Computed values

When NaLaZr2O6 [Fm-3m, cubic] is calculated with MACE-MPA-0+D3(BJ) (machine-learned potential), the total energy with respect to the I-42m structure is 122.8 meV/atom.